Calculated properties

At the LAK with a full core hole on r2SCAN geometries level, an O atom (neighbours Zn at 1.88 Å (which has 3 O), Ga at 1.89 Å (4 O), Zn at 2.07 Å (4 O), Zn at 2.09 Å (4 O); 2.21 Å from the defect) at an O vacancy (charge +2; the missing O was bonded to 2 Ga and 3 Zn; nearest metals Zn at 2.1 Å, Ga at 2.2 Å, Zn at 2.4 Å, Zn at 2.4 Å and Ga at 2.8 Å) in underdense amorphous InGaZnO4 of density 5.53 g/cm³ (broadening = 1 eV, energy calibrated to expt. ZnO peak) (remark: not checked against measurements; a learned potential made the glass; includes a lasting rearrangement of the glass) shows an absolute height of the 1st of 2 peaks in the oxygen K-edge absorption spectrum of 1.41 Mb and an O K-edge absorption cross section at the 2nd of 2 peaks of 0.43 Mb.
According to rev-vdW-DF2, single Cr atom on freestanding pristine monolayer TaS2 in the 1H phase (relaxed adsorption geometry) (remark: the same calculation in r2SCAN+rVV10 missed its lab check) has a magnitude of z relative to the sheet midplane of 2.16 Å.
At the DD-RSH-CAM level, a molybdenum dopant on an aluminum site (Mo_Al) in α-aluminum(III) oxide (remark: less sure for a partly filled d or f shell; a charge may not be stable; the host's gap may be too wide) shows a trap level E_t − E_v (−/2−) of 9.12 eV, a trap depth E_c − E_t (−/2−) of 0.86 eV, a trap level E_t − E_v (2−/3−) of 9.28 eV and a trap depth E_c − E_t (2−/3−) of 0.70 eV.
According to harmonic transition-state theory on r2SCAN+rVV10//rev-vdW-DF2, Al(CH3CH(CH2)CH3)2* → Al(CH3CH(CH2)CH3)* + CH3CH(CH2)CH3* on the Al/Ir-terminated IrAl(110) surface (remark: the same calculation in rev-vdW-DF2 missed its lab check on barriers) has a log10(k_f/s⁻¹) at 200 °C of 8.1, a log10(k_f/s⁻¹) at 300 °C of 8.9, a log10(k_f/s⁻¹) at 400 °C of 9.5 and a common logarithm of the rate constant of the back reaction in s⁻¹ per site, at 300 °C and unit coverages of 6.4.
According to optB88-vdW//r2SCAN+rVV10, the reaction [C4H9S]* + MoCl5 → Cl* + [C4H9S]MoCl4 at a full inhibitor layer of butanethiol (bound by BuSH + OH* → C4H9S* + H2O; 2.7 per nm²), less one molecule per cell, on amorphous TiO2 surface bearing 4.1 OH groups per nm² (cell footprint 1.46 nm²) (remark: not checked against measurements; from a constrained structure, not a true saddle; one patch of a glass that a learned potential made; the products lie above the transition state) has an E_TS − E(separated reactants) of -1.46 eV.
According to RPBE-D3//r2SCAN+rVV10, PhSH adsorbed on amorphous SiO2 with 4.1 OH per nm² (molecular adsorption, coverage 0.69 nm⁻²) (remark: the same calculation in r2SCAN+rVV10 missed its lab check; one small patch, and a learned potential made the glass; the surface is metastable, as it has a lower form) has an adsorption energy (negative if bound) of -0.91 eV.
According to RPBE//rev-vdW-DF2, NHCHCHNH on the mixed aluminum/nickel-terminated NiAl (110) surface (remark: the same calculation in rev-vdW-DF2 missed its lab check on binding energies) has a G_ads (harmonic), 10 Pa, 200 °C of 0.66 eV, a G_ads (harmonic), 10 Pa, 300 °C of 0.96 eV and a G_ads (harmonic), 10 Pa, 400 °C of 1.26 eV.
According to ωB97M-V//PBE0-D3(BJ), the gas-phase reaction IrCl(CO)2 + SiH4 → IrH(CO)2 + SiH3Cl (remark: not checked against measurements) has a ΔH(298 K) of reaction of 27.2 kJ mol⁻¹, a Gibbs energy change on reaction at 298 K and 1 bar of 20 kJ mol⁻¹, a Gibbs energy change on reaction at 500 K and 1 bar of 15 kJ mol⁻¹ and a Gibbs energy change on reaction at 700 K and 1 bar of 9 kJ mol⁻¹.
According to r2SCAN+rVV10//rev-vdW-DF2, H2* on Mo(111) (remark: the same calculation in rev-vdW-DF2 missed its lab check) has an adsorption energy E_ads (negative = bound) of -0.30 eV.
At the B2GP-PLYP-D3(BJ)//ωB97X-D3(BJ) level, Cl-atom loss on electron ionization of gaseous GeH2FCl (products: GeH2F⁺ + Cl + 2 e⁻) (remark: not checked against measurements) shows a thermodynamic energy threshold E_thr at 0 K of 12.38 eV.
According to PBEsol on HSE06 geometries, the mean line of the regular O atoms inside the amorphous Al2O3 in a stack of amorphous Al2O3 on amorphous In3GaZn2O8 (remark: one small model of the interface) has a σ of the initial-state O 1s core-level shifts over atoms of 0.40 eV.
At the rev-vdW-DF2//r2SCAN+rVV10 level, the reaction Mo(PhEt)2 → Mo(PhEt)* + PhEt (with further changes of bonds; Mo(PhEt)2 = bis(ethylbenzene)molybdenum) on Si(100)-(2×1):H with one H per dimer atom (cell footprint 1.18 nm²) (remark: r2SCAN+rVV10 missed its lab check on barriers; a lower path may exist; an electron probably moves on adsorption; crowded by its periodic images; from a constrained structure, not a true saddle) shows an activation barrier relative to the adsorbed state of 2.12 eV.